Formula, Symmetry, System, Theory, Result
Sc3AlN4, P4/mmm, -, SevenNet-0 (machine-learned potential), polycrystalline shear modulus in the Voigt-Reuss-Hill approximation 123.4 GPa; Hill-averaged Young's modulus 311.4 GPa; C11 399.0 GPa; C12 131.9 GPa; C13 136.2 GPa; C33 353.3 GPa
In₂YN₃, P-3m1, in the YSc₂N₃ lattice, PET-MAD-S 1.6 (machine-learned potential), polycrystalline shear modulus in the Voigt-Reuss-Hill approximation 119.1 GPa; Hill-averaged Young's modulus 305.8 GPa; C11 416.7 GPa; C12 162.2 GPa; C13 140.5 GPa; C33 403.4 GPa
Zn₃CdS₃Se, P3m1, -, PET-OMat-S (machine-learned potential), polycrystalline shear modulus in the Voigt-Reuss-Hill approximation 26.82 GPa; Hill-averaged Young's modulus 70.03 GPa; C11 95.97 GPa; C12 44.44 GPa; C13 35.73 GPa; C33 117.3 GPa
lithium orthogermanate (Li₄GeO₄), P-1, -, MACE-MPA-0 (machine-learned potential), polycrystalline shear modulus in the Voigt-Reuss-Hill approximation 44.36 GPa; Hill-averaged Young's modulus 110.8 GPa; Poisson's ratio (Voigt–Reuss–Hill average) 0.249; aggregate compressional wave velocity V_P 6.718 km/s; aggregate shear-wave velocity V_S 3.885 km/s; Debye characteristic temperature from elastic data 589.7 K